Calculated properties

Crystal, Case, Functional, Remark, Result
S on N's site with added H near the interface of Al2O3 on GaN(0001), "distance from interface 1 4.1 Å, within GaN, (0001) Ga-face in contact with Al2O3", HISS, one site in one model; its depth differs with its charge; not checked against measurements, "ΔE_rxn for passivation at EF = (EC + EV)/2 of GaN (molecular H2 reservoir, negative = exothermic) 0.26 eV"
"near-interfacial V_O defect with one H atom added, a-HfO2 on a-Al2O3", 0.9 Å into the a-Al2O3 from interface 1, HISS, one site in one model; a lower structure may be missing; not checked against measurements, "energy change on passivation, atoms exchanged with H2 molecules, Fermi level at midgap of amorphous HfO2 (negative if exothermic) -0.30 eV"